DFT (LDA) run on CsCaCl3 [Cmmm], Y substituting for Ca, under -1.5% of biaxial strain in the (110) plane (on the ordered crystal's own axes), 25% Y (remark: doubtful: the moment doesn't fit the electron count, so bands are partly filled on this k-mesh) finished: net spin magnetisation per cell = 0.721 μB, maximum site-projected spin moment = 0.233 μB
DFT-PBEsol run on calcite-type indium orthoborate, N replacing O, 4.17% N finished: net spin magnetisation per cell = 1 μB, maximum site-projected spin moment = 0.543 μB
DFT-PBEsol run on TiSi3C4 [P-4m2], Sc replacing Ti, 1 in 4 (remark: doubtful) finished: net spin magnetisation per cell = 0.096 μB, maximum site-projected spin moment = 0.012 μB
DFT (LDA) run on K2MgH4 [I4/mmm], O replacing H (2-fold site), under +3.6% of biaxial strain in the (001) plane, 2.78% O (remark: doubtful: the moment doesn't fit the electron count, so bands are partly filled on this k-mesh) finished: net spin magnetisation per cell = 0.654 μB, maximum site-projected spin moment = 0.082 μB
DFT-PBEsol run on naquite (iron monosilicide), Mn replacing Fe, 1 in 16 finished: net spin magnetisation per cell = 1.002 μB, maximum site-projected spin moment = 0.646 μB
r²SCAN+rVV10 run on ZnFe2HfO6 [R3], neutral O-site vacancy (site 2 of 2), 40-atom cell finished: net spin magnetisation per cell = 0.002 μB, maximum site-projected spin moment = 3.784 μB
DFT-r2SCAN run on C (carbon), P substitutional in a sheet, 3.12% P finished: net spin magnetisation per cell = 1 μB, maximum site-projected spin moment = 0.077 μB
DFT-r2SCAN run on wolframite indium niobate, Sn replacing Nb, 1 in 4 finished: net spin magnetisation per cell = 1 μB, maximum site-projected spin moment = 0.230 μB